First-principles data

| compound | system | method | remark | result |
|---|---|---|---|---|
| otherwise H-covered Si(001)-2×1 | reaction Si3H8(g) → SiH(SiH3)2* + H* (dissociative adsorption) at the two atoms of one dimer (bare Si and bare Si), 2.36 nm² cell | HSE06-D3(BJ)//r2SCAN+rVV10 with a CCSD(T) cluster correction | not checked against measurements | adsorption energy prior to reaction, negative for binding -0.64 eV; reaction energy from separated reactants to product -2.78 eV |
| α-cristobalite SiO2(101) with single silanols (one OH per surface Si) at 4.9 per nm² | reaction O-SiMe2(NMe2)* + N2H4 → O-SiMe2(NHNH2)* + HNMe2 (co-reactant's ligand exchange; following O-H* + SiMe2(NMe2)2 → O-SiMe2(NMe2)* + HNMe2; the grafted Si is bonded to one O of the surface), 1.63 nm² cell | RPBE//r2SCAN+rVV10 | not checked against measurements | adsorption energy prior to reaction, negative for binding -0.35 eV; reaction energy ΔE, separated reactants → separated products -0.03 eV; best-site reaction energy including product desorption, from separated reactants to separated products (best of the sites found) -0.29 eV; reaction energy ΔE, separated reactants → adsorbed products (before desorption) 0.11 eV; E_des (product) -0.14 eV |